Calculated properties

We ran BEEF-vdW on Pt5PdZn4 (P4/mmm) and found that its theoretical band gap is 0.00 eV.
When a thin (101̄1)-oriented layer of Ni₂AuIn₄ (film thickness ~7 Å, plane indexed on the ordered lattice, Bi replacing the outermost In atoms) is calculated with HSE06, the theoretical band gap is 0.00 eV.